First-principles data

Q: What does r2SCAN+rVV10 give for WF6 on C(111):H (diamond, one H per topmost C) (intact molecule, surface coverage 1.14 nm^-2) (remark: the gap nearly closes, so it's sensitive to the cell and method)?
A: The nearest nonbonded approach of adsorbate W to surface H is 3.56 Å and the largest change in W-F bond length on adsorption is 0.025 Å.